1. Ta3TeBr4Cl3 [P3m1]: r²SCAN+rVV10 in-plane electron effective mass m*ab 5.3 mₑ, effective electron mass in the c direction 1.2 mₑ
2. Ag2BiSe4Y [No. 10]: r2SCAN C44 26.6 GPa, C55 16.5 GPa, C66 14.2 GPa, C15 0.6 GPa, C25 0.8 GPa, C35 -8.9 GPa